When SbP5 (Cm) is calculated with GGA-PBEsol, the average distance d_avg from P to the 2 nearest atoms is 2.310 Å.